Relaxed structures from a DFT study of the gas-phase protolysis Sn(CH3)(OH)3 + H2O → Sn(OH)4 + CH4

They can include metastable forms and fragments. Learned potentials proposed many of the starting structures.

The reactants' complex (1 C, 8 H, 4 O and 1 Sn atoms, singlet), relaxed in ωB97X-D3(BJ):
14
pbc="F F F"
Sn 0.29 0.199 -0.182
C -1.029 -1.166 -1.09
H -2.057 -0.797 -0.973
H -0.938 -2.136 -0.584
H -0.797 -1.281 -2.158
O 1.588 -0.517 1.117
H 2.492 -0.326 0.842
O -0.447 1.908 0.467
H -0.026 2.655 0.025
O 1.574 0.938 -1.497
H 1.494 0.577 -2.386
O -0.939 -0.264 1.926
H -0.118 -0.472 2.402
H -1.089 0.682 2.09
